PBEsol, fully quasi-harmonic predicts that AlB2-type titanium diboride in P6/mmm has a mean linear thermal expansion at 300 K in the full quasi-harmonic approximation by PBEsol of 4.9 10⁻⁶/K. As measured, TiB2 (P6/mmm) has a linear thermal expansion coefficient of 7.5 10⁻⁶/K (polycrystal, 298 to 1273 K).
PBEsol, from the optical spectrum gives LuAl2B6 in P6/mmm (wavelength: 633, thickness: 10) a plasma energy of the free electrons of 5.60 eV.
a switching path gives BiCdO3 in R3 an ideal switching field of 24.5 MV/cm.
r²SCAN predicts that ordered Hg0.5Cd0.5Se2C2N2 in I-4 (remark: without LO-TO splitting) has a highest zone-center phonon frequency of 2197 cm⁻¹.